DFT results

| crystal | space group | system | functional | result |
|---|---|---|---|---|
| δ′-niobium(III) nitride | - | - | RPBE | density of states within about 0.2 eV of the Fermi energy 0.215 states/eV per atom |
| NaGaSeTe | P4/mmm, #123 | - | PBE | density of states within about 0.2 eV of the Fermi energy 0.710 states/eV per atom; average band velocity magnitude at E<sub>F</sub> 2.862 10⁵ m/s |
| LuBiTi2O6 | P4/mmm | at 6 GPa | PBEsol | density of states within about 0.2 eV of the Fermi energy 0.568 states/eV per atom |
| ScCrH<sub>2</sub> | Pmmm, #47 | ε = +2% along [001], all other strain components zero | PBEsol | density of states within about 0.2 eV of the Fermi energy 0.447 states/eV per atom; average band velocity magnitude at E<sub>F</sub> 3.096 10⁵ m/s; DOS spin polarization near E<sub>F</sub> -11.25 %; highest spin magnetic moment among all atomic sites 1.758 μ_B; energy relative to the unstrained structure 2.036 meV atom⁻¹; σ<sub>uniaxial</sub> (tensile > 0) 3.011 GPa |
| VCSi | Fdd2, #43 | at 1.5 GPa | AM05 | density of states within about 0.2 eV of the Fermi energy 0.539 states/eV per atom |
| NiAgCu<sub>2</sub>In<sub>2</sub> | P-6m2, #187 | at 4.5 GPa | rVV10 | density of states within about 0.2 eV of the Fermi energy 0.313 states/eV per atom |
| TiNbN<sub>2</sub> | P-6m2, #187 | - | optB88-vdW | density of states within about 0.2 eV of the Fermi energy 0.517 states/eV per atom; average band velocity magnitude at E<sub>F</sub> 2.238 10⁵ m/s; DOS spin polarization near E<sub>F</sub> -12.97 %; highest spin magnetic moment among all atomic sites 0.483 μ_B |
| ZrNbC<sub>2</sub> | Pmmn, #59 | - | optB88-vdW | density of states within about 0.2 eV of the Fermi energy 0.330 states/eV per atom |